DFT results

| Formula | Symmetry | Functional | Result |
|---|---|---|---|
| K2SnCl4F2 | C2/m | r2SCAN+rVV10 | electron density-of-states effective mass 0.75 m_0; N_c at 300 K 1.6e+19 per cm³; splitting between the lowest and second-lowest conduction bands 2.99 eV; m_h 1.7 m_0; m_dh* 2.4 m_0; hole effective density of states (Nv) at 300 K 9.1e+19 per cm³ |
| neptunium palladium silicide (NpPd2Si2) | I4/mmm | r²SCAN | crystallographic density D_x 9.65 g/cm^3 |
| Pu-Ga compound PuGa2 | P6/mmm | r²SCAN | average net Bader charge per Pu atom 1.05 e; average net Bader charge per Ga atom -0.52 e |
| MnGeO3 ilmenite | - | r2SCAN+U | average net Bader charge per Mn atom 1.54 e; average net Bader charge per Ge atom 2.51 e; average net Bader charge per O atom -1.35 e |